Crystal  Case  Theory  Remark  Result
oxygen interstitial (O_i) in a-InGaZnO₄ quenched at a rate of 3 K/ps  at a site where it rests at charge 0 as a peroxide ion, with O bonded to Ga at 1.93 Å, Ga at 1.94 Å, and O bonded to In at 2.25 Å, Zn at 2.38 Å  HISS  a learned potential made the glass; not checked against measurements, and a related check on crystals missed; one site in one model  E_CBM - E(0/-2) 1.25 eV; E(0/-2) - E_VBM 2.25 eV
O_i in amorphous Ga₂O₃  at a site where it rests at charge 0 as a peroxide ion, with O bonded to Ga at 1.89 Å, Ga at 2.02 Å, and O bonded to Ga at 1.88 Å, Ga at 2.05 Å  HISS  a learned potential made the glass; not checked against measurements, and a related check on crystals missed; a single hole may be bound too weakly; one site in one model  E_CBM - E(0/-1) 1.62 eV; E_CBM - E(-1/-2) 2.78 eV; E(0/-1) - E_VBM 2.86 eV; E(-1/-2) - E_VBM 1.71 eV
self-trapped-hole peroxide state (q = +2) in a-In-Ga-Zn-O with In:Ga:Zn = 1:1:4  mean over sites at the top of the valence band  DD-PBE0  a learned potential made the glass; not checked against measurements, and a related check on crystals missed  E_CBM - E(+2/0) 2.11 eV; E(+2/0) - E_VBM 1.19 eV
F_O defect in a-In-Ga-O (In/Ga = 1/5)  at an O site originally bonded to Ga at 1.91 Å, Ga at 2.06 Å, Ga at 2.07 Å, In at 2.33 Å  HISS  a learned potential made the glass; not checked against measurements; one site in one model  E_CBM - E(+1/-1) -0.43 eV